Pb2ZrTiO6 in P4mm, Sb substituting for Pb (site 2 of 2), 1 in 6; PBE+rVV10L (remark: doubtful: it includes the strain energy of another functional's geometry); ΔE_sub 1.41 eV
Cu2ZnSnS4 in I-4, Ga substituting for Sn, 1 in 4; PW91 (remark: doubtful: it includes the strain energy of another functional's geometry); ΔE_sub -0.65 eV
Mg6AlSn in P-6m2, In_Mg (site 2 of 2), 1/18 substitution; DFT-LDA (remark: doubtful: it includes the strain energy of another functional's geometry); ΔE_sub 0.01 eV
ordered MoSe0.25S0.75Te, Ta_Mo (next to 2 S, 1 Se and 3 Te) in a sheet, 1/16 substitution; DFT-LDA (remark: doubtful: it includes the strain energy of another functional's geometry); ΔE_sub -0.32 eV
GaSb in I-4m2, Te_Sb, doped at 1 in 16, biaxially strained by +3% in the (001) plane; DFT (PBEsol) (remark: doubtful); ΔE_sub 0.18 eV
ordered WS1.75Te0.25 in P3m1, Br_S (site 2 of 7), 1/21 substitution; SevenNet-l3i5 (machine-learned potential) (remark: doubtful: it includes the strain energy of another functional's geometry); ΔE_sub 0.87 eV
D019 Ti3In, Mg_In, 1/6 substitution; PET-MAD-S 1.6 (machine-learned potential); ΔE_sub 1.63 eV
TiSi3O8 in Immm, P_O (site 2 of 3), 1/24 substitution; DFT (PBEsol); ΔE_sub 8.83 eV
ordered Hf0.5Zr0.5SiO4 in I-4m2, B_Si (site 2 of 2), 1/8 substitution; DFT (PBE) (remark: doubtful: it includes the strain energy of another functional's geometry); ΔE_sub 3.72 eV
alpha-cristobalite SiO2, Ge_Si, 1/8 substitution; DFT (PBE); ΔE_sub 3.73 eV
V3Co2NiSi3 in P3m1, Mn substituting for Ni, 1 in 4; r2SCAN meta-GGA (remark: doubtful: it includes the strain energy of another functional's geometry); ΔE_sub 0.33 eV
ordered Ga0.4In0.6As in Cm, Zn_In (site 3 of 3), 1/9 substitution; DFT (PBEsol) (remark: doubtful); ΔE_sub 0.36 eV
Ba3TaTi2O9 in P-3m1, F_O (next to 2 Ti), 1/18 substitution; SevenNet-l3i5 (machine-learned potential); ΔE_sub -0.09 eV
SrAl2Si2 in P-3m1, Sn_Al, 1/12 substitution; DFT (PBE); ΔE_sub 0.71 eV
MgCd4ZnSe6 in Pm, Te substituting for Se (site 2 of 6), 1 in 12; rev-vdW-DF2 (remark: doubtful: it includes the strain energy of another functional's geometry); ΔE_sub 0.55 eV
ordered Si1.5Ge0.5C in P3m1, Bi_Ge, 1/4 substitution; PET-OMat-S (machine-learned potential); ΔE_sub 2.44 eV